Computed values

According to rVV10, Sb substituting for Te (site 1 of 3) in In4SSe2Te3 (space group Cm) (1 in 9) has a density of states within about 0.4 eV of the Fermi energy of 0.334 states/eV per atom.